Relaxed structures from a DFT study of these cases:
- F on N's site with added H near the interface of SiO2 on the polar faces of GaN
- F on N's site near the interface of SiO2 on the polar faces of GaN

They can include metastable forms and reference structures, such as a clean host or a free molecule. Learned potentials proposed many of the starting structures, and made any amorphous part.

A periodic cell (FGa79H7N74O73Si33, charge +1), relaxed in r2SCAN:
267
Lattice="11.4786 0 0 -0.4415 11.4701 0 0.483 -0.349 25.1699" pbc="T T T"
N 2.291 8.837 0.408
N 8.454 7.182 0.487
N 4.587 11.098 0.567
N 9.374 4.165 0.674
N 6.241 4.868 0.719
N 3.212 5.724 0.682
N 0.106 6.467 0.683
N 5.406 8 0.65
N 1.879 0.448 0.823
N 0.997 3.452 0.812
N 10.7 9.545 0.809
N 7.717 10.339 0.826
N 10.309 1.168 0.88
N 7.189 1.906 0.869
N 4.1 2.706 0.932
Ga 8.008 5.415 1.23
Ga 1.866 7.053 1.223
Ga 10.243 7.718 1.227
Ga 4.062 9.334 1.174
Ga 6.749 0.091 1.349
Ga 3.71 0.864 1.308
Ga 11.116 4.727 1.324
Ga 4.987 6.193 1.328
Ga 7.195 8.531 1.288
Ga 1.018 10.077 1.29
Ga 8.972 2.411 1.395
Ga 2.75 3.982 1.384
Ga 0.555 1.689 1.47
Ga 5.87 3.167 1.482
Ga 9.448 10.872 1.472
N 8.051 5.473 3.227
N 1.878 7.038 3.213
N 10.236 7.757 3.227
N 7.189 8.514 3.249
N 4.078 9.305 3.183
N 6.744 0.09 3.316
N 3.667 0.867 3.296
N 2.751 3.959 3.321
N 11.142 4.711 3.29
N 4.971 6.245 3.279
N 1.008 10.053 3.261
N 0.575 1.661 3.396
N 8.948 2.413 3.353
N 5.857 3.163 3.404
N 9.411 10.824 3.402
Ga 1.903 0.358 3.934
Ga 4.059 2.657 3.941
Ga 9.371 4.216 3.91
Ga 6.302 4.976 3.913
Ga 3.188 5.754 3.881
Ga 0.107 6.51 3.874
Ga 8.495 7.234 3.908
Ga 5.408 8.048 3.865
Ga 2.34 8.801 3.897
Ga 10.733 9.518 3.927
Ga 7.63 10.29 3.945
Ga 4.533 11.062 3.925
Ga 10.284 1.148 3.994
Ga 7.19 1.869 3.951
Ga 0.99 3.458 3.96
N 3.182 5.744 5.829
N 5.429 8.06 5.841
N 1.885 0.358 5.897
N 7.182 1.873 5.894
N 4.043 2.662 5.898
N 0.991 3.445 5.902
N 9.381 4.206 5.865
N 6.266 4.967 5.875
N 0.109 6.512 5.863
N 8.493 7.23 5.893
N 2.349 8.812 5.871
N 10.738 9.525 5.895
N 7.635 10.287 5.916
N 4.539 11.076 5.901
N 10.285 1.136 5.95
Ga 5.829 3.132 6.428
Ga 4.921 6.297 6.425
Ga 6.754 0.096 6.537
Ga 3.639 0.869 6.53
Ga 0.592 1.655 6.537
Ga 8.938 2.421 6.49
Ga 2.742 3.979 6.518
Ga 11.149 4.718 6.487
Ga 1.889 7.028 6.478
Ga 10.248 7.764 6.529
Ga 4.111 9.299 6.547
Ga 1.01 10.06 6.549
Ga 9.413 10.796 6.528
Ga 8.076 5.447 6.567
Ga 7.19 8.51 6.554
N 8.921 2.434 8.431
N 5.859 3.201 8.409
N 11.138 4.721 8.446
N 4.99 6.276 8.383
N 1.94 7.032 8.415
N 6.768 0.135 8.504
N 3.657 0.904 8.49
N 0.613 1.665 8.503
N 2.726 4.004 8.471
Ga 6.434 5.011 8.472
N 10.241 7.775 8.511
N 7.208 8.537 8.549
N 4.151 9.294 8.531
N 1.028 10.083 8.536
N 9.441 10.797 8.49
Ga 10.285 1.158 9.002
Ga 4.07 2.738 9.049
Ga 0.175 6.52 9.005
Ga 7.161 1.946 9.113
Ga 9.409 4.167 9.078
Ga 3.26 5.758 9.139
Ga 2.354 8.787 9.123
Ga 4.549 11.119 9.108
Ga 1.921 0.398 9.211
Ga 0.989 3.452 9.173
Ga 5.467 7.976 9.206
Ga 10.774 9.555 9.217
Ga 7.671 10.363 9.164
Ga 8.554 7.496 9.405
F 7.14 5.888 9.968
N 10.233 1.215 10.879
N 4.023 2.776 10.935
N 0.25 6.547 10.869
N 9.33 4.272 11.011
N 7.12 1.991 11.061
N 3.282 5.781 11.069
N 2.398 8.818 11.07
N 7.752 10.387 11.115
N 4.549 11.16 11.093
N 0.906 3.454 11.197
N 5.507 8.037 11.24
N 1.94 0.433 11.27
N 8.606 7.352 11.333
N 10.827 9.527 11.257
Ga 4.154 9.348 11.474
Ga 8.919 2.453 11.643
Ga 11.116 4.875 11.602
Ga 6.807 0.181 11.691
Ga 3.755 1.054 11.728
Ga 0.437 1.594 11.71
Ga 9.554 10.938 11.687
Ga 5.707 3.087 11.821
Ga 2.744 4.02 11.773
Ga 1.938 7.016 11.761
Ga 10.447 7.642 11.772
Ga 8.036 5.495 11.862
Ga 7.274 8.661 11.946
Ga 1.135 10.064 11.914
Ga 4.855 6.329 12.104
N 6.179 4.9 12.206
O 10.76 6.061 13.107
O 10.973 0.391 13.181
O 4.865 2.02 13.235
H 6.272 4.845 13.229
H 2.778 3.987 13.3
H 1.776 6.966 13.277
O 6.651 -0.13 13.433
O 8.976 2.081 13.416
O 8.367 5.27 13.627
O 7.413 8.978 13.723
O 1.49 9.775 13.655
O 4.652 6.661 13.891
Si 9.831 0.995 14.253
Si 9.752 5.615 14.327
Si 7.077 10.409 14.418
O 8.498 11.188 14.724
Si 4.968 2.423 14.84
O 6.067 3.65 14.909
Si 2.32 9.569 15.012
O 3.581 10.61 14.953
O 10.288 4.32 15.088
O 2.904 8.081 15.213
O 3.526 2.916 15.347
Si 3.805 6.747 15.263
O 9.666 6.89 15.318
O 2.788 5.464 15.367
O 10.57 1.709 15.492
O 6.117 10.272 15.724
O 5.448 1.202 15.76
O 1.037 3.412 15.828
Si 10.937 3.194 16.037
Si 2.526 4.003 16.009
O 7.372 5.871 16.023
Si 4.739 11.084 15.996
Si 6.793 4.342 16.205
O 1.431 9.886 16.305
Si 8.524 6.967 16.458
O 4.72 6.804 16.639
O 7.93 3.329 16.729
O 8.157 8.533 16.695
O 10.417 9.947 16.875
O 5.637 4.469 17.334
Si 0.419 9.715 17.526
Si 8.959 9.682 17.53
O 4.211 10.833 17.499
O 10.36 3.316 17.559
O 2.741 4.105 17.58
O 8.011 10.978 17.722
Si 5.258 5.944 17.927
O 9.116 6.467 17.878
Si 8.814 3.205 18.098
O 0.53 8.247 18.242
O 0.791 10.876 18.604
O 6.607 6.453 18.712
O 8.535 1.825 18.868
Si 4.811 -0.118 19.029
Si 7.938 0.335 19.037
Si 2.745 4.891 18.975
O 4.091 5.803 19.031
O 9.359 9.242 19.045
O 8.348 4.374 19.128
O 1.454 5.859 19.124
Si 8.136 5.983 19.082
O 6.347 0.35 19.185
O 3.894 1.206 19.26
Si 0.977 7.356 19.53
O 2.798 3.695 20.041
O 3.963 10.108 20.007
Si 1.117 -0.098 20.146
O 2.252 8.079 20.207
Si 3.067 2.131 20.323
O 1.594 1.428 20.388
Si 9.379 10.136 20.408
O 8.07 11.078 20.375
O 8.596 6.642 20.47
O 11.22 7.187 20.591
O 10.618 11.159 20.586
Si 2.827 9.403 20.934
O 1.614 10.463 21.092
Si 9.777 7.388 21.288
O 9.454 8.962 21.503
O 3.971 2.202 21.66
O 5.361 0.032 22.296
O 3.232 8.938 22.448
Si 4.836 1.462 22.784
O 9.692 6.75 22.808
O 5.734 8.936 23.358
O 4.92 4.453 23.475
O 11.067 4.552 23.512
O 2.322 5.023 23.527
O 1.116 7.624 23.474
O 6.047 2.219 23.567
O 9.761 2.197 23.601
O 8.368 4.405 23.609
O 6.976 6.534 23.62
O 1.115 1.174 23.706
Ga 5.603 10.674 23.732
O 7.79 -0.273 23.783
O 4.274 6.894 23.764
O 8.306 8.604 23.828
Si 2.275 8.685 23.75
O 9.914 10.618 23.81
O 3.697 0.995 23.919
Ga 6.605 3.991 23.93
Ga 0.753 5.876 23.885
Si 8.534 7.018 23.911
O 1.609 10.175 23.866
Si 9.791 3.74 24.016
Si 3.772 5.367 24.049
Si 5.738 7.538 24.043
Ga 10.851 0.864 24.067
Si 2.302 0.255 24.229
Si 8.445 10.141 24.222
H 7.641 1.523 25.012
H 1.48 3.044 24.958
H 11.126 9.32 24.962
H 4.673 2.381 25.087

A periodic cell (FGa79H7N74O73Si33, charge +1), relaxed in r2SCAN:
267
Lattice="11.4786 0 0 -0.4415 11.4701 0 0.483 -0.349 25.1699" pbc="T T T"
N 2.332 8.834 0.435
N 8.49 7.188 0.501
N 4.621 11.102 0.602
N 9.416 4.166 0.686
N 6.28 4.87 0.744
N 3.258 5.723 0.723
N 0.151 6.472 0.707
N 5.44 7.998 0.692
N 1.919 0.446 0.847
N 1.049 3.451 0.831
N 10.739 9.545 0.823
N 7.748 10.343 0.844
N 10.347 1.17 0.889
N 7.217 1.912 0.886
N 4.144 2.71 0.966
Ga 8.049 5.418 1.248
Ga 10.28 7.718 1.246
Ga 4.1 9.337 1.208
Ga 3.748 0.872 1.342
Ga 11.163 4.724 1.33
Ga 1.912 7.05 1.256
Ga 7.233 8.534 1.317
Ga 1.058 10.074 1.309
Ga 6.784 0.1 1.377
Ga 9.003 2.408 1.402
Ga 2.797 3.982 1.427
Ga 5.034 6.188 1.377
Ga 0.592 1.69 1.483
Ga 5.912 3.178 1.523
Ga 9.485 10.874 1.48
N 8.105 5.476 3.237
N 10.278 7.755 3.245
N 4.117 9.306 3.22
N 6.776 0.104 3.344
N 3.707 0.881 3.334
N 11.199 4.708 3.287
N 5.033 6.237 3.334
N 1.933 7.031 3.251
N 7.229 8.517 3.279
N 1.05 10.051 3.28
N 0.612 1.661 3.408
N 8.973 2.403 3.354
N 5.9 3.184 3.443
N 2.804 3.963 3.365
N 9.447 10.824 3.408
Ga 9.427 4.205 3.899
Ga 3.249 5.754 3.934
Ga 0.15 6.504 3.883
Ga 8.537 7.228 3.942
Ga 5.449 8.048 3.9
Ga 2.377 8.8 3.925
Ga 10.769 9.521 3.935
Ga 1.938 0.361 3.95
Ga 10.315 1.15 3.998
Ga 7.217 1.885 3.994
Ga 4.116 2.668 3.997
Ga 1.036 3.455 3.974
Ga 6.387 4.978 3.983
Ga 7.665 10.301 3.958
Ga 4.569 11.067 3.952
N 9.472 4.163 5.812
N 1.919 0.357 5.913
N 10.315 1.128 5.949
N 7.184 1.906 5.94
N 1.054 3.434 5.912
N 3.28 5.748 5.905
N 0.158 6.506 5.873
N 8.529 7.226 5.923
N 5.462 8.053 5.888
N 2.377 8.804 5.905
N 10.771 9.534 5.9
N 7.656 10.312 5.924
N 4.564 11.075 5.928
N 4.11 2.683 5.964
N 6.418 4.984 5.96
Ga 5.081 6.25 6.446
Ga 3.669 0.878 6.543
Ga 0.614 1.649 6.538
Ga 8.968 2.418 6.49
Ga 2.783 3.979 6.548
Ga 11.2 4.698 6.486
Ga 1.93 7.013 6.489
Ga 10.283 7.771 6.513
Ga 9.438 10.8 6.533
Ga 6.772 0.123 6.559
Ga 5.887 3.22 6.553
Ga 7.229 8.531 6.555
Ga 4.136 9.301 6.569
Ga 1.035 10.06 6.565
Ga 8.235 5.399 6.7
H 3.957 6.745 8.296
N 8.905 2.44 8.422
N 11.182 4.706 8.439
N 6.738 0.185 8.527
N 3.623 0.876 8.506
N 0.594 1.634 8.502
N 5.783 3.266 8.525
N 2.685 3.958 8.513
N 4.903 6.397 8.48
N 1.919 7.029 8.452
N 10.245 7.817 8.49
N 7.2 8.645 8.536
N 9.438 10.812 8.493
N 4.127 9.31 8.564
N 1.022 10.071 8.556
Ga 9.284 4.322 8.864
Ga 10.249 1.183 8.994
Ga 0.099 6.518 8.986
Ga 7.152 1.995 9.133
Ga 3.999 2.663 9.094
Ga 4.536 11.134 9.136
Ga 1.887 0.379 9.23
Ga 0.908 3.4 9.183
F 7.285 6.04 9.235
Ga 2.333 8.793 9.174
Ga 10.757 9.57 9.221
Ga 7.666 10.429 9.167
Ga 8.541 7.538 9.314
Ga 5.509 8.114 9.262
Ga 2.855 5.627 9.371
Ga 5.802 4.916 9.454
N 10.192 1.205 10.868
N 9.257 4.278 10.887
N 0.198 6.539 10.853
N 3.935 2.759 10.981
N 7.076 1.991 11.084
N 2.352 8.797 11.123
N 7.711 10.396 11.122
N 4.509 11.159 11.122
N 0.831 3.432 11.204
N 3.149 5.748 11.212
N 8.504 7.338 11.238
N 1.891 0.415 11.282
N 5.463 8.057 11.267
N 10.769 9.506 11.265
N 6.077 4.942 11.368
Ga 11.008 4.85 11.519
Ga 4.101 9.357 11.524
Ga 8.891 2.481 11.589
Ga 6.777 0.191 11.708
Ga 0.381 1.574 11.723
Ga 7.952 5.475 11.707
Ga 10.346 7.61 11.73
Ga 9.509 10.938 11.68
Ga 3.702 1.034 11.764
Ga 5.661 3.089 11.831
Ga 2.633 3.946 11.871
Ga 1.817 7.029 11.855
Ga 7.246 8.666 11.944
Ga 1.068 10.057 11.936
Ga 4.851 6.301 12.065
O 10.578 6.023 13.017
O 10.955 0.389 13.169
O 4.817 2.038 13.249
O 6.609 -0.113 13.449
O 8.961 2.088 13.367
H 2.621 3.862 13.388
H 1.575 6.984 13.356
O 8.138 5.274 13.492
O 7.376 8.994 13.722
O 1.454 9.821 13.676
O 4.765 6.427 13.862
Si 9.807 1.014 14.222
Si 9.538 5.587 14.212
Si 7.052 10.428 14.42
O 8.479 11.207 14.702
Si 4.909 2.45 14.854
O 6.01 3.662 14.866
O 3.104 8.113 14.932
O 10.084 4.297 14.982
Si 2.364 9.551 14.967
O 3.551 10.672 14.953
Si 3.88 6.72 15.189
O 9.542 6.874 15.196
O 10.558 1.74 15.448
O 3.459 2.944 15.356
O 2.781 5.52 15.361
O 0.938 3.568 15.708
O 6.1 10.307 15.735
O 5.398 1.238 15.786
Si 10.853 3.258 15.948
Si 2.454 4.057 15.974
O 7.322 5.878 15.986
Si 4.716 11.114 16.003
Si 6.736 4.352 16.154
O 1.522 9.654 16.322
Si 8.478 6.976 16.404
O 4.735 6.846 16.592
O 7.863 3.333 16.693
O 8.168 8.553 16.654
O 10.487 9.887 16.852
O 5.581 4.486 17.286
O 10.308 3.38 17.48
Si 0.475 9.622 17.527
Si 9.012 9.67 17.495
O 4.191 10.814 17.496
O 2.611 4.117 17.554
O 8.106 10.998 17.675
O 9.089 6.471 17.815
Si 5.24 5.966 17.884
Si 8.775 3.23 18.044
O 0.527 8.177 18.281
O 0.874 10.809 18.571
O 6.588 6.466 18.677
O 8.532 1.845 18.815
Si 4.855 -0.164 19.028
Si 7.991 0.335 18.985
Si 2.731 4.872 18.962
O 4.051 5.822 18.96
Si 8.122 5.999 19.038
O 9.375 9.222 19.016
O 6.4 0.281 19.126
O 8.315 4.389 19.086
O 1.44 5.812 19.217
O 3.97 1.172 19.288
Si 0.986 7.321 19.586
O 2.884 3.665 20.002
O 4.02 10.059 20.009
Si 1.179 -0.132 20.106
O 2.268 8.06 20.229
O 1.636 1.405 20.328
Si 3.115 2.103 20.317
O 8.133 11.104 20.332
O 8.602 6.65 20.424
Si 9.412 10.124 20.374
O 10.681 11.111 20.537
O 11.226 7.183 20.639
Si 2.872 9.38 20.943
O 1.68 10.465 21.083
Si 9.761 7.385 21.284
O 9.438 8.963 21.484
O 3.973 2.184 21.683
O 5.383 0.027 22.319
O 3.273 8.92 22.457
Si 4.861 1.46 22.802
O 9.67 6.743 22.796
O 5.751 8.941 23.412
O 4.954 4.456 23.502
O 11.09 4.581 23.525
O 1.158 7.626 23.495
O 6.076 2.22 23.574
O 9.816 2.207 23.603
O 8.397 4.399 23.628
O 2.359 5.012 23.57
O 1.158 1.164 23.721
O 6.995 6.537 23.653
O 7.818 -0.266 23.8
O 4.297 6.895 23.804
O 8.333 8.612 23.841
Si 2.325 8.678 23.77
O 9.942 10.623 23.821
Ga 5.63 10.684 23.764
Ga 0.796 5.881 23.911
Si 8.552 7.026 23.929
O 1.669 10.172 23.881
O 3.739 1.002 23.954
Si 9.826 3.748 24.029
Ga 6.637 3.987 23.957
Ga 10.891 0.866 24.079
Si 3.809 5.362 24.09
Si 5.761 7.538 24.086
Si 8.473 10.148 24.238
Si 2.346 0.253 24.253
H 7.653 1.53 25.029
H 1.552 3.044 24.977
H 11.169 9.315 24.975
H 4.715 2.384 25.121

A periodic cell (FGa79H7N74O73Si33, charge +1), relaxed in r2SCAN:
267
Lattice="11.4786 0 0 -0.4415 11.4701 0 0.483 -0.349 25.1699" pbc="T T T"
N 2.318 8.82 0.433
N 8.474 7.17 0.501
N 4.608 11.086 0.601
N 9.401 4.149 0.683
N 6.265 4.851 0.737
N 3.242 5.705 0.71
N 0.137 6.456 0.698
N 5.425 7.981 0.688
N 1.905 0.431 0.847
N 1.035 3.434 0.827
N 10.725 9.531 0.82
N 7.733 10.324 0.848
N 10.333 1.153 0.889
N 7.203 1.895 0.89
N 4.133 2.693 0.968
Ga 8.032 5.398 1.245
Ga 10.268 7.702 1.236
Ga 4.086 9.321 1.206
Ga 3.735 0.855 1.341
Ga 11.149 4.709 1.324
Ga 1.898 7.034 1.25
Ga 7.215 8.514 1.32
Ga 1.043 10.059 1.308
Ga 6.77 0.083 1.378
Ga 8.989 2.391 1.402
Ga 2.783 3.966 1.421
Ga 5.017 6.168 1.366
Ga 0.579 1.675 1.483
Ga 5.899 3.164 1.529
Ga 9.471 10.857 1.481
N 8.082 5.448 3.234
N 1.918 7.017 3.242
N 10.265 7.742 3.236
N 4.103 9.29 3.216
N 6.766 0.084 3.349
N 3.697 0.862 3.333
N 11.182 4.694 3.28
N 5.01 6.212 3.316
N 7.207 8.49 3.29
N 1.033 10.039 3.278
N 0.598 1.645 3.408
N 8.963 2.381 3.354
N 5.89 3.169 3.449
N 2.789 3.946 3.359
N 9.432 10.806 3.411
Ga 1.928 0.348 3.949
Ga 9.412 4.185 3.895
Ga 3.232 5.737 3.935
Ga 0.137 6.49 3.877
Ga 8.531 7.195 3.921
Ga 5.414 8.01 3.896
Ga 2.361 8.786 3.918
Ga 10.755 9.504 3.935
Ga 10.304 1.132 4
Ga 7.206 1.869 3.995
Ga 4.103 2.653 3.996
Ga 1.021 3.443 3.969
Ga 6.357 4.971 4.001
Ga 7.652 10.279 3.953
Ga 4.558 11.048 3.954
N 9.458 4.138 5.806
N 1.916 0.351 5.913
N 7.183 1.881 5.946
N 1.033 3.424 5.903
N 3.238 5.734 5.891
N 0.135 6.501 5.862
N 8.532 7.173 5.907
N 5.413 8.002 5.883
N 2.361 8.804 5.891
N 10.756 9.522 5.905
N 7.644 10.262 5.938
N 4.565 11.057 5.936
N 10.309 1.103 5.956
N 4.102 2.669 5.959
N 6.372 4.983 5.971
Ga 7.202 8.436 6.432
Ga 3.669 0.868 6.547
Ga 0.613 1.644 6.534
Ga 8.967 2.398 6.493
Ga 5.879 3.206 6.547
Ga 2.766 3.966 6.544
Ga 11.184 4.694 6.48
Ga 1.91 7.014 6.486
Ga 10.269 7.757 6.515
Ga 9.424 10.779 6.535
Ga 6.774 0.099 6.552
Ga 4.996 6.221 6.566
Ga 4.118 9.28 6.567
Ga 1.026 10.057 6.56
Ga 8.199 5.351 6.699
H 6.733 9.519 8.32
N 8.921 2.414 8.43
N 11.166 4.717 8.431
N 1.865 7.067 8.421
N 6.771 0.145 8.549
N 3.654 0.881 8.511
N 0.632 1.67 8.501
N 5.818 3.241 8.517
N 2.705 3.993 8.494
N 4.854 6.249 8.541
N 10.213 7.844 8.498
N 7.053 8.559 8.468
N 9.473 10.829 8.511
N 4.123 9.306 8.561
N 1.022 10.099 8.551
Ga 9.279 4.314 8.857
Ga 10.316 1.231 9.006
Ga 0.103 6.523 8.984
Ga 7.16 2.007 9.137
Ga 4.009 2.697 9.076
Ga 2.32 8.797 9.146
Ga 1.911 0.4 9.229
Ga 0.958 3.463 9.166
Ga 3.087 5.771 9.179
F 7.405 6.135 9.241
Ga 10.788 9.575 9.244
Ga 4.539 11.121 9.16
Ga 5.348 7.952 9.262
Ga 5.909 4.925 9.41
Ga 8.541 7.651 9.368
Ga 7.81 10.717 9.366
N 0.182 6.563 10.848
N 10.212 1.212 10.884
N 9.267 4.291 10.89
N 3.955 2.776 10.963
N 7.092 1.996 11.088
N 3.172 5.785 11.113
N 2.354 8.817 11.097
N 4.52 11.168 11.143
N 0.849 3.461 11.19
N 7.737 10.438 11.223
N 1.906 0.435 11.284
N 6.119 4.954 11.344
N 8.509 7.395 11.274
N 5.458 8.059 11.265
N 10.788 9.526 11.285
Ga 11.022 4.87 11.511
Ga 4.099 9.36 11.52
Ga 8.906 2.499 11.6
Ga 0.414 1.616 11.712
Ga 7.967 5.498 11.71
Ga 6.756 0.232 11.776
Ga 3.711 1.066 11.763
Ga 5.673 3.119 11.811
Ga 2.662 4.015 11.802
Ga 1.844 7.02 11.792
Ga 10.366 7.629 11.759
Ga 9.568 10.961 11.764
Ga 1.099 10.069 11.933
Ga 4.838 6.284 12.034
Ga 7.218 8.67 11.98
O 10.592 6.039 13.025
O 10.975 0.417 13.205
O 4.834 2.053 13.237
H 2.681 3.951 13.325
H 1.605 6.996 13.299
O 8.955 2.086 13.376
O 6.598 -0.082 13.506
O 8.15 5.304 13.495
O 1.467 9.834 13.676
O 4.768 6.4 13.84
O 7.332 9.007 13.752
Si 9.807 1.03 14.246
Si 9.549 5.606 14.219
Si 7.045 10.444 14.459
O 8.489 11.205 14.707
Si 4.91 2.466 14.844
O 6.021 3.669 14.864
O 3.135 8.122 14.902
O 10.081 4.309 14.989
Si 2.379 9.55 14.963
O 3.556 10.681 14.965
Si 3.89 6.718 15.165
O 9.555 6.89 15.206
O 3.456 2.966 15.327
O 2.772 5.539 15.361
O 10.542 1.756 15.477
O 0.935 3.578 15.707
O 5.379 1.26 15.794
O 6.104 10.336 15.78
Si 10.851 3.278 15.962
Si 2.453 4.071 15.964
O 7.338 5.878 15.989
Si 4.709 11.135 16.02
Si 6.745 4.354 16.155
O 1.533 9.626 16.319
Si 8.486 6.983 16.411
O 4.747 6.846 16.57
O 7.868 3.332 16.699
O 8.173 8.561 16.66
O 10.499 9.884 16.855
O 5.588 4.491 17.284
O 10.309 3.404 17.495
O 2.617 4.117 17.546
Si 0.488 9.612 17.526
Si 9.024 9.673 17.501
O 4.177 10.829 17.509
O 8.129 11.008 17.68
O 9.093 6.478 17.825
Si 5.243 5.974 17.871
Si 8.774 3.238 18.054
O 0.528 8.171 18.285
O 0.89 10.802 18.567
O 6.587 6.478 18.669
O 8.536 1.851 18.826
O 4.05 5.834 18.943
Si 4.863 -0.166 19.041
Si 8.003 0.337 18.991
Si 2.737 4.874 18.953
Si 8.117 6.008 19.042
O 9.382 9.22 19.02
O 6.412 0.271 19.126
O 8.305 4.397 19.091
O 1.444 5.808 19.218
O 3.988 1.174 19.308
Si 0.985 7.315 19.59
O 2.901 3.669 19.995
O 4.028 10.052 20.015
Si 1.189 -0.13 20.099
O 2.263 8.061 20.236
O 1.638 1.411 20.312
Si 3.119 2.107 20.32
O 8.144 11.105 20.338
O 8.592 6.659 20.429
Si 9.422 10.123 20.378
O 10.692 11.109 20.531
O 11.222 7.17 20.64
Si 2.874 9.38 20.947
O 1.691 10.476 21.083
Si 9.76 7.382 21.288
O 9.451 8.963 21.489
O 3.956 2.184 21.699
O 5.374 0.02 22.316
O 3.266 8.919 22.464
Si 4.847 1.449 22.807
O 9.664 6.734 22.798
O 5.743 8.927 23.407
O 4.946 4.446 23.49
O 11.077 4.563 23.522
O 1.149 7.609 23.488
O 6.061 2.205 23.584
O 9.801 2.19 23.601
O 8.384 4.385 23.623
O 2.348 4.998 23.555
O 6.983 6.524 23.649
O 1.145 1.151 23.721
O 7.804 -0.28 23.806
O 4.285 6.882 23.797
O 8.321 8.597 23.84
Si 2.311 8.666 23.769
O 9.928 10.608 23.825
Ga 5.616 10.67 23.762
Ga 0.785 5.864 23.902
Si 8.539 7.011 23.928
O 1.646 10.156 23.881
O 3.726 0.979 23.956
Si 9.813 3.731 24.025
Ga 6.624 3.973 23.955
Ga 10.877 0.851 24.079
Si 3.797 5.348 24.078
Si 5.749 7.524 24.081
Si 8.459 10.132 24.242
Si 2.33 0.236 24.253
H 7.636 1.515 25.034
H 1.536 3.024 24.973
H 11.155 9.306 24.973
H 4.712 2.367 25.123
